Simulation summary

| crystal | symmetry | case | theory | remark | result | experiment |
|---|---|---|---|---|---|---|
| AuCuPd2Sn2 | P-3m1 | at a pressure of 2.5 GPa | optB88-vdW | - | density of states within about 0.2 eV of the Fermi level 0.263 states/eV per atom | - |
| Cd2Se3Sn2Te | P4/mmm | - | r2SCAN | - | density of states within about 0.2 eV of the Fermi level 0.164 states/eV per atom | - |
| Mo2RhNiAl4 | R-3m | at 8 GPa | LDA | - | density of states within about 0.2 eV of the Fermi level 1.024 states/eV per atom | - |
| Au4BiPb | F-43m | biaxial ε∥ = -0.8%, (001) plane | PBEsol | - | density of states within about 0.2 eV of the Fermi level 0.363 states/eV per atom | - |
| BaBiNaNbO6 | F-43m | at a pressure of 4 GPa | r2SCAN | - | density of states within about 0.2 eV of the Fermi level 0.166 states/eV per atom | - |
| Hf2CuAl3 | Cm | -3% biaxial strain in the (001) plane, other dimensions held | PBEsol | - | density of states within about 0.2 eV of the Fermi level 0.375 states/eV per atom; mean in-plane stress, positive in tension -10.81 GPa | - |
| CSeZn3 | Pmmm | - | LDA | - | density of states within about 0.2 eV of the Fermi level 0.152 states/eV per atom | - |
| Al2NbNi | I-4m2 | at the lattice parameters of NbRuAl2 | PBE | - | density of states within about 0.2 eV of the Fermi level 0.869 states/eV per atom; mean Fermi velocity 2.697 10⁵ m/s; largest spin moment on one atom 0.000 μB | - |
| CoNiSi4 | R-3m | uniaxially strained by +3% along [0001] | LDA | - | density of states within about 0.2 eV of the Fermi level 0.208 states/eV per atom | - |
| niobium arsenide (NbAs) | P6_3/mmc | - | TPSS | - | density of states within about 0.2 eV of the Fermi level 0.375 states/eV per atom; mean Fermi velocity 2.983 10⁵ m/s | - |
| AgAuCu2Sn2 | I4mm | biaxial ε∥ = +2%, (100) plane | optB88-vdW | - | density of states within about 0.2 eV of the Fermi level 0.342 states/eV per atom | - |
| Zr2HfSe6 | P-3m1 | - | r2SCAN | doubtful | density of states within about 0.2 eV of the Fermi level 0.228 states/eV per atom | - |
| BFe2Sb | P2_1 | under biaxial strain of +2.25% in the (001) plane, other dimensions fixed | PBE | - | density of states within about 0.2 eV of the Fermi level 0.637 states/eV per atom; spin polarisation near the Fermi level -40.65 %; largest spin moment on one atom 2.375 μB; mean in-plane stress, positive in tension 5.320 GPa | - |
| C2Ti3 MXene | P6_3/mmc | at a pressure of 8 GPa | LDA (VWN) | doubtful | density of states within about 0.2 eV of the Fermi level 0.281 states/eV per atom | - |
| NbS2Se2W | P-6m2 | uniaxially strained by +1.5% along [11-20] | GFN1-xTB (tight binding) | - | density of states within about 0.2 eV of the Fermi level 0.760 states/eV per atom; energy relative to the unstrained cell 0.024 meV/atom; uniaxial stress, positive in tension 0.959 GPa | - |
| Mn2Pb2Te5 | P-3m1 | - | rVV10 | - | density of states within about 0.2 eV of the Fermi level 0.370 states/eV per atom; spin polarisation near the Fermi level 69.07 %; largest spin moment on one atom 3.893 μB | - |
| MnO6Sr2Ti | P4/mmm | uniaxially strained by -1% along [100] | PBEsol | not the ground state; doubtful | density of states within about 0.2 eV of the Fermi level 0.091 states/eV per atom; spin polarisation near the Fermi level 73.78 % | - |
| L12-ordered Fe3Pt | - | at a pressure of 3 GPa | r2SCAN | - | density of states within about 0.2 eV of the Fermi level 0.876 states/eV per atom; mean Fermi velocity 2.982 10⁵ m/s; spin polarisation near the Fermi level -80.45 %; largest spin moment on one atom 3.183 μB | Fe3Pt (Cu3Au type, Pm-3m) at ambient pressure: ordered moment 2.7 μB (for Fe, 4.2 K, atomically ordered) |
| rhodium germanide (RhGe) | Pnma | uniaxially strained by +2.4% along [100] | r2SCAN | - | density of states within about 0.2 eV of the Fermi level 0.433 states/eV per atom; energy relative to the unstrained cell 5.351 meV/atom; uniaxial stress, positive in tension 4.767 GPa | - |
| AlAs3Sc2 | P-6m2 | - | PBEsol | - | density of states within about 0.2 eV of the Fermi level 0.197 states/eV per atom | - |
| TaMo | Cmmm | - | LAK | - | density of states within about 0.2 eV of the Fermi level 0.756 states/eV per atom; mean Fermi velocity 6.165 10⁵ m/s | - |
| PtSTe | R3m | - | optB88-vdW | - | density of states within about 0.2 eV of the Fermi level 0.878 states/eV per atom; mean Fermi velocity 3.285 10⁵ m/s | - |
| NiPd | R-3m | - | LDA | - | density of states within about 0.2 eV of the Fermi level 1.637 states/eV per atom; mean Fermi velocity 2.905 10⁵ m/s; spin polarisation near the Fermi level -70.79 %; largest spin moment on one atom 0.759 μB | - |
| SeSnTi | P3m1 | at the lattice parameters of TiSnS | PBEsol | - | density of states within about 0.2 eV of the Fermi level 0.506 states/eV per atom; mean Fermi velocity 4.442 10⁵ m/s | - |